Simulation summary

reaction Ti(N(CH3)2)3Cp(g) + 3 Al(C2H5)3(g) → Al3Ti(s) + 3 CH3NCH2(g) + 23/2 C2H4(g) + 7/2 H2(g) by ωB97M-V with measured sublimation enthalpies and rev-vdW-DF2's formation energy of the solid (remark: this method missed its lab check) → ΔH_298K for the reaction 10.79 eV
reaction Rh(acac)(cod)(g) + 25/2 H2(g) → Rh(s) + 2 CO(g) + 11 CH4(g), acac: acetylacetonate, cod: 1,5-cyclooctadiene by ωB97M-V with measured sublimation enthalpies (remark: this method missed its lab check) → ΔH_298K for the reaction -8.69 eV
reaction RuCp2(g) + 10 NH3(g) → Ru(s) + 10 HCN(g) + 15 H2(g) by ωB97M-V with measured sublimation enthalpies (remark: this method missed its lab check) → ΔH_298K for the reaction 17.14 eV
reaction Ir(CH2CHCHCH2)Cp(g) → Ir(s) + 9/2 C2H2(g) + H2(g) by ωB97M(2) with measured sublimation enthalpies (remark: the same calculation in ωB97M-V missed its lab check) → ΔH_298K for the reaction 8.91 eV
reaction 3 [AlH(CH3)2]2(g) + 1/2 [ScBr3]2(g) → Al3Sc(s) + 3 Al(CH3)2Br(g) + 6 CH4(g) by ωB97M-V with measured sublimation enthalpies and rev-vdW-DF2's formation energy of the solid (remark: this method missed its lab check) → ΔH_298K for the reaction -1.91 eV
reaction MoCp(CO)2(NO)(g) + 4 H2O(g) → Mo(s) + 7 CO(g) + 13/2 H2(g) + 1/2 N2(g) by ωB97M-V with measured sublimation enthalpies (remark: this method missed its lab check) → ΔH_298K for the reaction 3.70 eV
reaction [AlH(CH3)2]3(g) + RuO4(g) → RuAl(s) + 2 Al(CH3)3(g) + 5/4 O2(g) + 3/2 H2O(g) by ωB97M-V with measured sublimation enthalpies and rev-vdW-DF2's formation energy of the solid (remark: this method missed its lab check) → ΔH_298K for the reaction -3.56 eV
reaction 4 [Al(N(CH3)2)3]2(g) + TaI5(g) → Al3Ta(s) + 5 Al(N(CH3)2)2I(g) + 7 HN(CH3)2(g) + 7 CH3NCH2(g) by ωB97M(2) with measured sublimation enthalpies and rev-vdW-DF2's formation energy of the solid (remark: the same calculation in ωB97M-V missed its lab check) → ΔH_298K for the reaction 16.95 eV